Calculated properties

Q: What does transition-state theory on rev-vdW-DF2//r²SCAN+rVV10 (no better than guessing on published processes) give for the initial uptake of MoCl5 after the inhibitor trichloro(propyl)silane (100 Pa; a layer with a one-molecule gap in each cell wherever it stays) on bare W(110) versus amorphous Si3N4 with 4.3 NH2 and 4.3 NH per nm² (precursor at 10 Pa) (remark: this method missed its lab check on sticking probabilities; first steps on ideal surfaces, not a film's selectivity; one patch of a glass that a learned potential made; the slab has a lower form; this approach missed its lab check on selectivity; uptake on Si3N4 is rough; uptake on W(110) is rough)?
A: The log10 of the uptake selectivity for W(110) over Si$_{3}$N$_{4}$ (ratio of rates) at 250 °C is 12.4.